First-principles data

We ran r2SCAN+rVV10 on fcc Pt(100) on C49 ZrSi2(010), fit 3 and found that its ideal work of separation is 5.29 J m⁻², its minimum atom–atom distance between film and substrate is 2.32 Å and its interfacial contact potential is 0.421 eV.
When cubic NaF(100) on cubic BaS(100) is calculated with r2SCAN+rVV10, the ideal work of separation is 0.337 J m⁻², the minimum atom–atom distance between film and substrate is 2.84 Å and the dipole-induced potential shift at the interface is -0.686 eV.
We ran r2SCAN+rVV10 on Pm-3m CsPbBr3(100) on Fm-3m PbS(100) and found that its ideal work of separation is 0.500 J m⁻², its minimum atom–atom distance between film and substrate is 2.92 Å and its dipole-induced potential shift at the interface is 0.527 eV.
When cubic LaS(100) on rock-salt NdSb(100), fit 2 is calculated with r2SCAN+rVV10, the ideal work of separation is 0.888 J m⁻², the minimum atom–atom distance between film and substrate is 3.22 Å and the interfacial contact potential is -1.96 eV.